DFT results

[HSE06] AuMn3Nb2 (P63/mmc, hexagonal): calculated E_gap = 0.00 eV
[HSE06] CdSiAsP (I212121, orthorhombic): calculated E_gap = 1.89 eV